amorphous In-Ga-Zn-O (In:Ga:Zn = 1:3:6), H atom (neighbours Zn at 1.81 Å (which has 5 O), Zn at 1.83 Å (4 O); nearest O at 2.18 and 2.52 Å) with the most spin in its sphere at interstitial H (charge 0; as H on metal; nearest metals Zn at 1.8 Å, Zn at 1.8 Å, Ga at 2.9 Å, Ga at 2.9 Å and Zn at 3.2 Å); HSE06 on r2SCAN geometries (remark: a learned potential made the glass; the structure isn't a minimum in HSE06; this form is never the stable one in HSE06); s-channel spin population in the atom's projector augmented-wave sphere 0.235 electrons
amorphous In-Ga-Zn oxide (In:Ga:Zn = 2:1:2), O atom (bonded to 2 In and 2 Zn; 2.51 Å from the defect) at interstitial H (charge -1; as H on metal; nearest metals Zn at 1.6 Å, In at 2.0 Å, Zn at 2.8 Å, Zn at 3.5 Å and Zn at 3.6 Å); HSE06 on r2SCAN geometries (remark: such values missed their lab check; a learned potential made the glass; usually not the lowest form at this charge; the sign means little, as η is near 1); ¹⁷O quadrupolar coupling constant C_Q -1.98 MHz
C segregated at the Σ5 (210)[001] symmetric tilt grain boundary in bcc Mo, most stable site, one solute atom per 0.89 nm²; DFT-r2SCAN; nearest Mo neighbor distance of the C solute 2.21 Å; Bader charge on the C solute atom -1.53 e; carbon solute atomic volume from Voronoi analysis 9.8 Å^3
wurtzite ZnO in P6_3mc, tin substitutional on zinc neighboring a tin substitutional on zinc, charge +2, atom: O with 1 Sn at 2.02 Å and 3 Zn at 2.06 to 2.07 Å, 2.0 Å from the defect; HSE06 ΔSCF on r2SCAN geometries (remark: such values missed their lab check); ΔBE(O 1s) vs. defect-free bulk 1.45 eV
α-cristobalite SiO2(101) with 4.9 single silanols per nm², reaction O-SiH2I* + O3 → O-SiHI(OOOH)* (oxidant's insertion; following O-H* + SiH2I2 → O-SiH2I* + HI; the grafted Si is bonded to one O of the surface), 1.63 nm² cell; transition-state theory on rev-vdW-DF2//r2SCAN+rVV10 (remark: not checked against measurements; its electronic state is in doubt; one determinant describes ozone poorly); log10 k_ads→TS (k in s⁻¹) at 300 °C 10.4; log10 k_ads→TS (k in s⁻¹) at 400 °C 10.8
InGaZnO4 in a low-density amorphous state at 4.75 g/cm³, In atom (neighbours O at 2.07, 2.09, 2.17, 2.18 and 2.28 Å; nearest metal Ga at 3.01 Å; 4.96 Å from the defect) at an O vacancy (charge +1; the missing O was bonded to 2 Ga and 1 Zn; nearest metals Ga at 1.7 Å, Ga at 1.9 Å, Zn at 2.3 Å, Ga at 3.6 Å and In at 3.8 Å); HSE06 on r2SCAN geometries (remark: not checked against measurements; a learned potential made the glass; this method's Ga and In couplings were 30 to 70% too small in two measured radicals; the isotropic part lacks core polarization; this form is never the stable one in HSE06); isotropic ¹¹⁵In HFCC 116 MHz; smallest-magnitude principal value of the ¹¹⁵In hyperfine tensor 114 MHz; ¹¹⁵In hyperfine interaction along the principal axis of second-strongest coupling 114 MHz; ¹¹⁵In A-tensor principal value (largest by absolute value) 120 MHz
adsorbed CHCHCCHCHC on W(110); r2SCAN+rVV10//rev-vdW-DF2 (remark: the same calculation in rev-vdW-DF2 missed its lab check); E_form using CH4 gas and H2 gas as references 4.11 eV
the reaction CH2C(C)CH* → CH2CC* + CH* on Ru(0001); rev-vdW-DF2; breaking C–C bond length in the transition state 1.87 Å; ν‡ (magnitude of the imaginary frequency, fixed slab) 438 cm-1; net charge on the adsorbate at the saddle point (Bader partitioning) -0.93 e; zero-point energy contribution to the forward activation barrier -0.08 eV